First-principles data

Calculations on Sn [I4$_1$/amd] (β-tin-type (A5) structure, tensile loading along [100] with all remaining stresses relaxed to zero) with GGA-PBEsol (remark: so low a stress is rough, and there may be a later peak; past the peak, where the crystal may have given way) yield a true tensile stress (at 2.8% tensile strain) of 0.42 GPa. Calculations on Co [P6$_3$/mmc] (uniaxial tension along [0001] superimposed on a constant hydrostatic pressure of 8 GPa, other stress components relaxed, stress and strain relative to the hydrostatic state) with GGA-PBEsol yield a true tensile stress (at 1% tensile strain) of 4.54 GPa, a true tensile stress (at 2.5% tensile strain) of 10.8 GPa, a true tensile stress (at 5% tensile strain) of 19.8 GPa, a true tensile stress (at 7.5% tensile strain) of 27.4 GPa and a true tensile stress (at 10% tensile strain) of 33.6 GPa. With GGA-PBEsol, we obtain for an ordered alloy with Fe substituting for 1 of 16 Mo atoms in Mo [Im$\bar{3}$m] (uncharged Mo$_{15}$Fe ordered cell, symmetry Pm-3m, pulled along [100] under uniaxial stress) a true tensile stress (at 12% tensile strain) of 26.6 GPa, a true tensile stress (at 12.5% tensile strain) of 26.5 GPa, a true tensile stress (at 13.1% tensile strain) of 25.9 GPa, a true tensile stress (at 13.8% tensile strain) of 25.2 GPa and a true tensile stress (at 15% tensile strain) of 23.5 GPa. With RPBE, we obtain for AlP [F$\bar{4}$3m] (tensile axis ∥ [100], all other σ$_{ij}$ = 0) (remark: past the first instability in r2SCAN) a true tensile stress (at 32.5% tensile strain) of 28.8 GPa, a true tensile stress (at 35% tensile strain) of 29.1 GPa, a true tensile stress (at 37.5% tensile strain) of 28.8 GPa and a true tensile stress (at 40% tensile strain) of 27.1 GPa. Calculations on Os [P6$_3$/mmc] (tensile axis ∥ [10$\bar{1}$0], all other σ$_{ij}$ = 0) with r²SCAN yield a true tensile stress (at 1% tensile strain) of 6.62 GPa, a true tensile stress (at 2.5% tensile strain) of 15.6 GPa, a true tensile stress (at 5% tensile strain) of 28.3 GPa, a true tensile stress (at 7.5% tensile strain) of 38.3 GPa, a true tensile stress (at 10% tensile strain) of 45.7 GPa and a true tensile stress (at 12.5% tensile strain) of 50.6 GPa. With RPBE, we obtain for Fe [Im$\bar{3}$m] (tensile axis ∥ [110], all other σ$_{ij}$ = 0) (remark: functionals differ widely for this metal; past the first instability in PBEsol) a true tensile stress (at 30% tensile strain) of 30.2 GPa, a true tensile stress (at 32.5% tensile strain) of 30.4 GPa, a true tensile stress (at 35% tensile strain) of 30.3 GPa, a true tensile stress (at 37.5% tensile strain) of 29.9 GPa and a true tensile stress (at 40% tensile strain) of 29.3 GPa. Calculations on SiO$_2$ [P4$_1$2$_1$2] (α-cristobalite structure, tension along [001] under uniaxial stress) with GGA-PBEsol (remark: past the first instability in r2SCAN) yield a true tensile stress (at 27.5% tensile strain) of 24.3 GPa, a true tensile stress (at 30% tensile strain) of 28.0 GPa, a true tensile stress (at 32.5% tensile strain) of 32.0 GPa, a true tensile stress (at 35% tensile strain) of 35.9 GPa, a true tensile stress (at 37.5% tensile strain) of 39.9 GPa and a true tensile stress (at 40% tensile strain) of 43.8 GPa. With rev-vdW-DF2, we obtain for WS$_2$ [P6$_3$/mmc] (2H, tensile loading ∥ [2$\bar{1}$$\bar{1}$0], uniaxial stress state) a true tensile stress (at 15% tensile strain) of 18.4 GPa. Calculations on BN [P63/mmc] (layered hexagonal structure, in tension along [2-1-10], other stresses relaxed) with optB88-vdW yield a true tensile stress (at 1% tensile strain) of 8.12 GPa, a true tensile stress (at 2.5% tensile strain) of 19.5 GPa, a true tensile stress (at 5% tensile strain) of 37.0 GPa, a true tensile stress (at 7.5% tensile strain) of 52.0 GPa, a true tensile stress (at 10% tensile strain) of 64.6 GPa and a true tensile stress (at 12.5% tensile strain) of 75.4 GPa. With r²SCAN, we obtain for V [Im$\bar{3}$m] (tensile axis ∥ [111], all other σ$_{ij}$ = 0) (remark: past the first instability in r2SCAN) a true tensile stress (at 27.5% tensile strain) of 28.3 GPa, a true tensile stress (at 30% tensile strain) of 30.4 GPa, a true tensile stress (at 32.5% tensile strain) of 32.0 GPa, a true tensile stress (at 35% tensile strain) of 33.3 GPa, a true tensile stress (at 37.5% tensile strain) of 33.9 GPa and a true tensile stress (at 40% tensile strain) of 33.9 GPa. With r²SCAN, we obtain for ZrN [Fm$\bar{3}$m] (under uniaxial strain perpendicular to (111), in-plane lattice parameters fixed) (remark: past the first instability in r2SCAN) a true tensile stress (at 36% tensile strain) of 81.8 GPa, a true tensile stress (at 39% tensile strain) of 84.0 GPa, a true tensile stress (at 42% tensile strain) of 85.7 GPa, a true tensile stress (at 45% tensile strain) of 86.4 GPa, a true tensile stress (at 48% tensile strain) of 86.0 GPa and a true tensile stress (at 51% tensile strain) of 84.6 GPa. Calculations on TiAl [P4/mmm] (L10 structure, in tension along [110], other stresses relaxed) with r²SCAN (remark: past the first instability in r2SCAN) yield a true tensile stress (at 16.2% tensile strain) of 10.3 GPa and a true tensile stress (at 17.5% tensile strain) of 8.94 GPa. With r²SCAN, we obtain for TaAl3 [I4/mmm] (D022 structure, under a constant hydrostatic tension of 2 GPa, in tension along [100], other stresses relaxed, stress and strain counted from the hydrostatic state) (remark: past the first instability in r2SCAN) a true tensile stress (at 13.8% tensile strain) of 22.3 GPa, a true tensile stress (at 15% tensile strain) of 22.6 GPa, a true tensile stress (at 15.6% tensile strain) of 22.2 GPa, a true tensile stress (at 16.2% tensile strain) of 20.3 GPa and a true tensile stress (at 17.5% tensile strain) of -2.13 GPa. With GGA-PBEsol, we obtain for Al$_3$Sc [Pm$\bar{3}$m] (L12 phase, under P = −2 GPa, tensile loading along [111], remaining stress components relaxed, stress and strain referred to the hydrostatic state) a true tensile stress (at 15% tensile strain) of 13.5 GPa, a true tensile stress (at 17.5% tensile strain) of 13.9 GPa, a true tensile stress (at 20% tensile strain) of 14.0 GPa, a true tensile stress (at 22.5% tensile strain) of 14.0 GPa, a true tensile stress (at 25% tensile strain) of 14.0 GPa and a true tensile stress (at 27.5% tensile strain) of 13.9 GPa. With GGA-PBEsol, we obtain for Ru [Fm-3m] (in tension along [221], other stresses relaxed) a true tensile stress (at 1% tensile strain) of 5.56 GPa and a true tensile stress (at 2.5% tensile strain) of 13.2 GPa. Calculations on an ordered alloy with B on 1 of 8 Al sites in AlN [P63mc] (wurtzite structure, neutral Al7BN8 cell of symmetry P3m1, in tension along [0001], other stresses relaxed) with r²SCAN (remark: the structure may change to another form before the highest stress) yield a true tensile stress (at 14.4% tensile strain) of 28.6 GPa, a true tensile stress (at 14.7% tensile strain) of 29.1 GPa, a true tensile stress (at 15.3% tensile strain) of 30.2 GPa, a true tensile stress (at 16.6% tensile strain) of 32.1 GPa, a true tensile stress (at 17.8% tensile strain) of 33.2 GPa and a true tensile stress (at 18.4% tensile strain) of 33.5 GPa. With r²SCAN, we obtain for SnO$_2$ [P4$_2$/mnm] (rutile-type, [100] uniaxial tension, all other stress components relaxed) (remark: past the first instability in r2SCAN) a true tensile stress (at 25% tensile strain) of 26.4 GPa, a true tensile stress (at 27.5% tensile strain) of 26.7 GPa, a true tensile stress (at 30% tensile strain) of 26.6 GPa, a true tensile stress (at 32.5% tensile strain) of 26.3 GPa and a true tensile stress (at 35% tensile strain) of 25.4 GPa. With RPBE, we obtain for NiAl [Pm$\bar{3}$m] (tensile axis ∥ [210], all other σ$_{ij}$ = 0) a true tensile stress (at 15% tensile strain) of 10.8 GPa, a true tensile stress (at 17.5% tensile strain) of 12.1 GPa, a true tensile stress (at 20% tensile strain) of 13.3 GPa, a true tensile stress (at 22.5% tensile strain) of 14.8 GPa, a true tensile stress (at 25% tensile strain) of 16.3 GPa and a true tensile stress (at 27.5% tensile strain) of 17.8 GPa. With GGA-PBEsol, we obtain for Rh$_2$Si [Pnma] (structure type Co$_2$Si, lattice parameters b < a < c, [100] tensile test under uniaxial stress conditions) a true tensile stress (at 1% tensile strain) of 1.28 GPa, a true tensile stress (at 2.5% tensile strain) of 2.91 GPa, a true tensile stress (at 5% tensile strain) of 4.80 GPa, a true tensile stress (at 7.5% tensile strain) of 6.16 GPa, a true tensile stress (at 10% tensile strain) of 7.19 GPa and a true tensile stress (at 12.5% tensile strain) of 8.44 GPa. With r²SCAN, we obtain for TaSi$_2$ [P6$_2$22] (C40 crystal, stretched in the [2$\bar{1}$$\bar{1}$0] direction, cell otherwise free to relax) a true tensile stress (at 1% tensile strain) of 3.44 GPa, a true tensile stress (at 2.5% tensile strain) of 8.13 GPa, a true tensile stress (at 5% tensile strain) of 14.8 GPa, a true tensile stress (at 7.5% tensile strain) of 20.2 GPa, a true tensile stress (at 10% tensile strain) of 24.3 GPa and a true tensile stress (at 12.5% tensile strain) of 27.2 GPa. With optB88-vdW, we obtain for Sb$_2$Te$_3$ [R$\bar{3}$m] (tetradymite structure, uniaxial tension along [2$\bar{1}$$\bar{1}$0], other stresses relaxed) a true tensile stress (at 1% tensile strain) of 0.49 GPa, a true tensile stress (at 2.5% tensile strain) of 1.17 GPa and a true tensile stress (at 5% tensile strain) of 2.21 GPa. Calculations on an ordered alloy with Nb substituting for 1 of 16 W atoms in W [Im$\bar{3}$m] (uncharged W$_{15}$Nb ordered cell, symmetry Pm-3m, pulled along [100] under uniaxial stress) with GGA-PBEsol yield a true tensile stress (at 1% tensile strain) of 4.09 GPa, a true tensile stress (at 2.5% tensile strain) of 9.90 GPa, a true tensile stress (at 5% tensile strain) of 18.1 GPa, a true tensile stress (at 7.5% tensile strain) of 24.2 GPa, a true tensile stress (at 10% tensile strain) of 28.3 GPa and a true tensile stress (at 12.5% tensile strain) of 29.7 GPa. With RPBE, we obtain for NbP [I4$_1$md] (NbAs prototype, [001] tensile loading, all other stresses zero) a true tensile stress (at 15% tensile strain) of 22.0 GPa, a true tensile stress (at 17.5% tensile strain) of 24.6 GPa, a true tensile stress (at 20% tensile strain) of 26.9 GPa, a true tensile stress (at 22.5% tensile strain) of 28.9 GPa, a true tensile stress (at 25% tensile strain) of 30.6 GPa and a true tensile stress (at 27.5% tensile strain) of 31.7 GPa. Calculations on NiSi$_2$ [Fm$\bar{3}$m] (CaF2 prototype, tensile axis ∥ [100], all other σ$_{ij}$ = 0) with r²SCAN yield a true tensile stress (at 15% tensile strain) of 14.0 GPa, a true tensile stress (at 17.5% tensile strain) of 15.9 GPa, a true tensile stress (at 20% tensile strain) of 17.8 GPa, a true tensile stress (at 22.5% tensile strain) of 19.6 GPa, a true tensile stress (at 25% tensile strain) of 20.9 GPa and a true tensile stress (at 27.5% tensile strain) of 22.1 GPa.